First-principles data

## CdHgSSe (P3m1, No. 156)
PBEsol results
remark: doubtful: it includes the strain energy of another functional's geometry
formation energy: -0.4 eV atom⁻¹

## cubic Laves phase HfZn2, Zn_{Hf} (q = 0) defect, 24-atom cell, Zn-rich
r2SCAN results
formation enthalpy: -0.3 eV

## ZnCdIn4S8 (F-43m)
r2SCAN results
electron effective mass: 0.14 m₀

## HfGeSi2O8 (C2)
PBE results
volume per atom: 18 A^3/atom

## W3MoO12 (P4, No. 75), N_{O} defect (site 6 of 6), 1 in 24
PBEsol results
lattice parameter along the a axis: 5.255 Å
unit-cell edge length c: 7.886 Å
⟨d_NN⟩ at the dopant site: 1.808 Å
atomic volume change ΔΩ/Ω_0: 0.624 %

## CoNiSi4 (P-1), neutral Ni-on-Si antisite (next to 1 Co and 3 Ni), 36-atom cell, from the pure elements
PBEsol results
formation enthalpy: 0.9 eV

## HfZrC2 (R-3m), (10-10) surface, 3.8 Å film
PBEsol results
E_vac − E_CBM: 3.3 eV

## rhombohedral Bi (R-3m), (11-20) surface, 9.2 Å film
PBEsol results
electron work function: 3.9 eV
measured: Bi (R-3m): work function = 4.4 eV (average over several experimental determinations)

## NbW2 (I4/mmm, No. 139), (001) surface plane, 14.5 Å film
PBE results
surface energy σ: 4.3 J/m2

## HfZr3N4 (P-1), Se substituting for N (site 5 of 5), 1 in 16
PBEsol results
substitutional energy: 4.4 eV

## TaSe2 (P63/mmc), sheet, 4 layers
optB86b-vdW results
density of states within about 0.2 eV of the Fermi energy: 0.793 states/eV per atom

## BeCdSn2P4 (I-4)
PBE results
longitudinal sound velocity v_l (polycrystalline): 5.137 km s⁻¹
polycrystalline transverse sound velocity: 2.939 km s⁻¹
θ_D from elastic constants: 342.0 K